Calculated properties

gas-phase oxygen transfer Ir(acac)(cod) + N2O → IrO(acac)(cod) + N2, acac: acetylacetonate, cod: 1,5-cyclooctadiene
functional: ωB97X-D3(BJ)
Ir-O bond length in the first product (bond formed by the reaction): 1.75 angstrom
Mayer's bond order for the new iridium-oxygen bond in the first-listed product: 1.79
charge on Ir in the first product from Hirshfeld population analysis: 0.31 e

regular Si-O bond near the interface of Si4O5N2 on Si(001), 1.4 Å into the amorphous Si4O5N2 from interface 1, total charge 0, reaction: among the atoms of Si-O + H2O, a step that breaks O-H and forms Si-O and O-H
functional: HSE06 hybrid DFT
remark: one path at one site in one model; an end point may not be fully relaxed; not checked against measurements
energy difference between final and initial states, E_f − E_i: 0.92 eV

gaseous HfCp2(OH), name: bis(cyclopentadienyl)(hydroxo)hafnium
functional: binary-encounter-Bethe (BEB) theory on G0W0 levels//ωB97X-D3(BJ)
remark: not checked against measurements
⟨σ_ion v⟩ for Maxwellian electrons at kT_e = 2 eV: 2.8e-15 m³/s
⟨σ_ion v⟩ for Maxwellian electrons at kT_e = 3 eV: 1.3e-14 m³/s
⟨σ_ion v⟩ for Maxwellian electrons at kT_e = 5 eV: 6.1e-14 m³/s
⟨σ_ion v⟩ for Maxwellian electrons at kT_e = 10 eV: 2.6e-13 m³/s

(10-10) surface of ruthenium carrying 1.1 O per nm² on the terrace, etch step *RuO2 + *O → RuO3(g) (the Ru is an adatom, and takes O from the terrace), A = 0.92 nm² per surface cell
functional: rev-vdW-DF2//r2SCAN+rVV10
remark: not checked against measurements; a higher saddle may lie on the way; its electronic state is in doubt; r2SCAN+rVV10's magnetism here may be an artefact; the saddle may be that of another motion
E_a: 0.65 eV
E_a,rev (from the adsorbed products): 0.06 eV
overall energy barrier, desorption included (largest energy rise from any state to any later state): 7.04 eV

bare Ta(110), reaction NMe2* + H* → HNMe2 (ligand's removal by adsorbed hydrogen; following HNMe2 → NMe2* + H*), 1.23 nm² cell
functional: rev-vdW-DF2//r2SCAN+rVV10
remark: not checked against measurements
E_a: 1.76 eV
activation energy of the reverse reaction starting from the adsorbed products: 0.69 eV
overall activation energy, largest rise from any state to a later one, with desorption included: 2.30 eV

Si0.75Ge0.25(001)/SiO2 heterostructure with the Si0.75Ge0.25 epitaxially strained to Si, Si atom (bonded to 3 Si at 2.34 to 2.44 Å; 2.1 Å from the defect's centre; 4.9 Å into the Si0.75Ge0.25 from the interface) at a Ge vacancy (charge -2; 6.3 Å into the Si0.75Ge0.25 from the interface) in a stack
functional: PBEsol ΔSCF on HSE06 geometries
remark: atoms' shifts narrowly missed their lab check; one small model of the interface; the alloy is an ordered stand-in; the frozen core made Si's shifts 12% too large in test molecules
final-state shift ΔE_fin(Si 2p) relative to the defect-free Si0.75Ge0.25 interior mean: -0.22 eV

S replacing Si at the (103)[010] STGB in C11b MoSi2, one segregated atom for every 0.99 nm² of boundary
functional: r2SCAN meta-GGA
remark: not checked against measurements
free-surface segregation energy ΔE_seg^FS in MoSi2, relative to the solute on a substitutional bulk site, for the most stable site on either fracture surface (negative = segregation favored): -2.89 eV

XeF2 precursor or reactant on an unpassivated β-Ga2O3(010) surface, undissociated, 0.73 molecules/nm²
functional: r2SCAN+rVV10
remark: the surface is metastable, as it has a lower form; at best metastable, as a reacted form is lower in r2SCAN+rVV10
shortest F_ads–Ga_surf bond distance: 1.96 angstrom
largest Xe-F bond length change upon adsorption: 0.139 angstrom